Mg2Hf2Pt4Sb3As (C2) by HSE (remark: doubtful: it includes the strain energy of another functional's geometry) -> ΔE_mix vs. I-42d MgHfPt2Sb2 and I-42d MgHfPt2As2 12.11 meV per atom